Crystal	Symmetry	Case	Theory	Result
CsCl-type CdLa	-	-	r2SCAN	bulk modulus 46 GPa
NbAg2	P6/mmm	on the lattice of NbCu2	MACE-MPA-0 (machine-learned potential)	shear modulus (Hill average) 115.9 GPa; Young's modulus (Hill average) 317.5 GPa; elastic constant C11 672.3 GPa; elastic constant C12 372.1 GPa; elastic constant C13 252.5 GPa; elastic constant C33 592.8 GPa